Calculated properties

At the r2SCAN ΔSCF level, an O atom (neighbours Zn at 1.91 Å (which has 4 O), Zn at 2.06 Å (5 O), In at 2.15 Å (5 O), In at 2.35 Å (6 O); 1.79 Å from the defect) at an O vacancy (charge +2; the missing O was bonded to 1 In, 1 Ga and 1 Zn; nearest metals In at 2.1 Å, Ga at 2.3 Å, Zn at 2.4 Å, In at 3.0 Å and In at 3.4 Å) in InGaZnO4 with an amorphous structure (remark: not checked against measurements; a learned potential made the glass; without the cell's charged background, about 0.2 eV higher per unit of positive charge) shows a ΔBE(O 1s) relative to the O mean in the defect-free film of 0.35 eV.
According to r2SCAN ΔSCF, an O atom (neighbours Ga at 1.85 Å (which has 5 O), Zn at 1.91 Å (4 O), In at 2.13 Å (7 O)) in amorphous In-Ga-Zn oxide (In:Ga:Zn = 1:2:1) (defect-free, quenched sample 2) (remark: not checked against measurements; a learned potential made the glass) has a ΔBE(O 1s) relative to the O mean in the defect-free film of -0.67 eV.
According to r2SCAN ΔSCF, an O atom (bonded to 3 Hf at 2.04 to 2.27 Å; 3.5 Å into the amorphous HfO2 from the electrode's outer plane) in a stack of amorphous HfO2 between W(110) electrodes (remark: atoms' shifts narrowly missed their lab check; one small model of the interface; the stack has a lower, rebuilt form; the shift's zero is unsure by a few tenths of an eV) has a core-level shift (CLS) of O 1s from its mean binding energy in amorphous HfO2 between 3 and 5.5 Å from the metal of 0.18 eV.
According to HSE06 ΔSCF, an O atom (bonded to 2 Si at 1.67 to 1.68 Å with an angle of 114°; 2.5 Å from the defect's centre; 2.0 Å into the amorphous Si3N4 from the interface) at a Si dangling bond (backed by three N) (charge -1; 2.5 Å into the amorphous Si3N4 from the interface) in a stack of SiO2 on the Si3N4 substrate in model 2 (remark: atoms' shifts narrowly missed their lab check; one small model of the interface) has a change in the same atom's O 1s binding energy on introducing the defect of -1.27 eV.
According to LAK ΔSCF on r2SCAN geometries, an O atom (of a hydroxyl; neighbours Zn at 1.96 Å (which has 4 O), In at 2.10 Å (5 O); H at 0.975 Å; 0.97 Å from the defect) at interstitial H (charge -1; as a hydroxyl; nearest metals Zn at 2.4 Å, Zn at 2.5 Å, In at 2.5 Å, In at 2.9 Å and In at 3.3 Å) in In-Ga-Zn oxide (amorphous, 5:1:3 metal atomic ratio) (remark: a learned potential made the glass; it may ionize in a larger cell; metals trap two of the electrons, and in HSE06 such forms are almost never as stable as charge +1; includes a lasting rearrangement of the glass; without the cell's charged background, about 0.2 eV higher per unit of positive charge) has a ΔBE(O 1s) relative to the O mean in the defect-free film of 2.14 eV.
According to HSE06 ΔSCF on r2SCAN geometries, N on O's site next to interstitial H in alpha-quartz SiO2 (space group P3221) (charge 0, atom: O with 2 Si at 1.62 Å, 2.3 Å from the defect) (remark: such values missed their lab check) has an O 1s core-level shift relative to the perfect crystal of 0.15 eV.
According to r2SCAN ΔSCF, an O atom (neighbours Ga at 1.87 Å (which has 4 O), Zn at 1.97 Å (4 O), Zn at 2.00 Å (4 O), Zn at 2.17 Å (4 O)) in a-Ga-Zn-O (cation ratio Ga:Zn = 1:2) (no defects, quench #1) (remark: not checked against measurements; a learned potential made the glass) has a ΔBE(O 1s) relative to the O mean in the defect-free film of 0.54 eV.
At the r2SCAN ΔSCF level, a vacant O site in ZrSiO4 (space group I4_1/amd, #141) (charge 0, atom: O with 1 Si at 1.65 Å and 2 Zr at 2.14 to 2.24 Å, 2.4 Å from the defect) (remark: such values missed their lab check) shows an O 1s core-level shift relative to the perfect crystal of 0.20 eV, an initial-state term of ΔE_B(O 1s) (defective minus perfect crystal) of 0.29 eV and a screening contribution to the O 1s binding-energy shift with respect to the pristine crystal of -0.09 eV.